Computed values

With DFT (r2SCAN), we obtain for an interstitial platinum atom (Pt_i) in c-boron nitride a Bader charge of the Pt atom in charge state +2 of -0.34 e.